Sb2STe2 (space group C2/m), (010) surface, 8.3 Å film by PET-OMat-S (machine-learned potential) (remark: doubtful: the cells may differ in a second way, such as a distortion that only some of them made, so their differences needn't come from the stated change) -> E$_{surf}$ 0.12 J/m²
In$_{2}$Al$_{5}$ intermetallic (space group R-3m), (11-20) facet, 7.7 Å thick film by optB88-vdW (remark: doubtful: it includes the strain energy of another functional's geometry) -> E$_{surf}$ 0.56 J/m²
magnesium zinc oxide (Mg$_{3}$ZnO$_{4}$) (space group P4/mmm), (110) facet, 10.6 Å thick film by SevenNet-l3i5 (machine-learned potential) -> E$_{surf}$ 0.77 J/m²
CsCl-type LiAg, (110) facet, 8.8 Å thick film by GGA-PBEsol -> E$_{surf}$ 0.74 J/m²
cesium rubidium oxide (CsRbO$_{2}$) (space group Imm2), (100) facet, 8.4 Å thick film by GGA-PBEsol -> E$_{surf}$ 0.37 J/m²
D022 VNi$_{3}$, (100) facet, 3.5 Å thick film by GGA-PBEsol -> E$_{surf}$ 2.95 J/m²
Cu3SbSe4 (space group I-42m), (100) surface, 11.5 Å film by MACE-MPA-0 (machine-learned potential) -> E$_{surf}$ 0.47 J/m²
RhPb$_{2}$ intermetallic (space group I4/mcm), (101) facet, 8.8 Å thick film by PET-OMat-S (machine-learned potential) -> E$_{surf}$ 0.53 J/m²